Simulation summary

1. Ta4VGe3 (space group #140): r2SCAN bulk modulus K 202 GPa
2. Cs2AgTaS4 (space group #70): r2SCAN bulk modulus K 16 GPa
3. Tl3UF7 (space group Cm): r2SCAN+rVV10 bulk modulus K 26 GPa
4. Pt2TiSi (space group #194): r2SCAN bulk modulus K 218 GPa
5. CaVO2 (space group #166): r2SCAN+U bulk modulus K 148 GPa
6. Mg3MoN4 (space group Pmn21): r2SCAN bulk modulus K 128 GPa
7. Mg6SnO8 (space group #225): r2SCAN bulk modulus K 139 GPa
8. CdSiN2 (space group #33): r2SCAN bulk modulus K 190 GPa
9. TaNi5 (space group #12): r2SCAN+rVV10 bulk modulus K 244 GPa
10. Nb6PtCu (space group #200): r2SCAN bulk modulus K 197 GPa
11. La3ZnO6 (space group #36): r2SCAN bulk modulus K 110 GPa
12. Hf4Fe4Ge7 (space group #139): r2SCAN bulk modulus K 140 GPa